DFT results

Within DFT-PBEsol, the (0 1 0) face of Sr₂N₂F (C2/c) (film thickness 8.4 Å) is found to have a work function of 2.05 eV.

Within DFT-r2SCAN, the (112̄0) face of ordered Ta₀.₅Nb₀.₅C (R3m) (film thickness 4.6 Å) is found to have a work function of 3.87 eV.

The (1 1 0) face of MgSc₂Hf intermetallic (P4/mmm) (film thickness 4.5 Å) was studied in MGGAC, where its work function equals 3.36 eV.

The (101) surface of WMo6 (I4/mmm) (9.3 Å film) was studied in DFT-r2SCAN, where its work function equals 3.74 eV.